Zn₂CoS₃ (space group #119), temperature: 300 by r²SCAN+rVV10 (remark: without scattering by spins) → lattice contribution to the thermal conductivity at 300 K, maximized over direction (Boltzmann equation, r2SCAN functional) 36.90 W m-1 K-1, direction-averaged phonon thermal conductivity of the isotopically pure crystal at 300 K from the Boltzmann transport equation with r2SCAN 37.66 W m-1 K-1, a-axis lattice thermal conductivity at 300 K (r2SCAN, phonon BTE) 36.90 W m-1 K-1, component of the lattice thermal conductivity tensor along b at 300 K (DFT-r2SCAN, BTE) 36.90 W m-1 K-1, κL,c(300 K) from DFT (r2SCAN) + phonon BTE 28.81 W m-1 K-1
silicon diphosphate (SiP₂O₇) (space group #176) by HSE06 → net magnetic moment μ 0.00 Bohr magnetons per atom
Rb₂ZnGaAs₂Br (space group #119) by r2SCAN → compression modulus 27 GPa
KNaPtO₂ (space group #59) by r2SCAN → D_calc 6.19 g cm⁻³, decomposition energy (negative if stable) 35 meV/atom, cohesive energy Ec 3.85 eV per atom
PbSn₃Ge₂Te₆ (space group #156) by r²SCAN+rVV10 → net magnetic moment μ 0.00 Bohr magnetons per atom
hafnium monosulfide (HfS) (space group #109) by r2SCAN → D_calc 10.23 g cm⁻³, decomposition energy (negative if stable) 27 meV/atom
DyMg₂Zn (space group #216) by r2SCAN → r2SCAN full-QHA average linear CTE at 300 K 18.4 10⁻⁶/K, fraction of the positive contribution to thermal expansion canceled by modes with negative Grüneisen parameters at 300 K (r2SCAN) 0.00 %, Eα² at 300 K (Young's modulus E, mean linear CTE α from r2SCAN) 24.1 J/(m³ K²)
tin monoarsenide (SnAs) (space group #12), (20-1) face by r2SCAN → E_surf 0.07 J/m^2
TlErSe₂ (space group #166) by HSE06 (remark: 4f levels left out) → calculated bandgap energy 1.64 eV
WRuB4 (space group Pmma), (013) surface by r2SCAN → E_surf 3.14 J/m^2
Hf₄GaSnC₂ (space group #187) by PBEsol → ΔEf -0.83 eV per atom
Ca₅Ge₂N₆ (space group #12) by r2SCAN → volume 15.0 Å³ per atom
NaYPt2 (space group Fm-3m) by r2SCAN → D_calc 10.79 g cm⁻³, cohesive energy Ec 4.92 eV per atom, density of states at the Fermi level 0.267 per eV per atom
Ga₃Si₆P₃N₁₆ (space group #1) by r²SCAN, quasi-harmonic to first order → thermal expansion coefficient along the c axis at 300 K calculated with r2SCAN 1.7 10⁻⁶/K
AgAuAs₂Te₂ (space group #2) by HSE06 → calculated Eg (direct) 0.56 eV
RbTeO₃ (space group #107), gap: G0W0 by the Bethe-Salpeter equation (on r²SCAN's bands) → BSE-calculated electron–hole binding energy of the lowest-lying spin-singlet exciton 0.472 eV, energy of the first bright exciton relative to the lowest singlet 66 meV, energy of the first non-dark singlet exciton relative to the lowest singlet 66 meV, total oscillator strength of the lowest bright exciton 5.64 per nm³, lowest bright exciton oscillator strength for optimally polarised light 8.5 per nm³, exciton singlet–triplet splitting 163.6 meV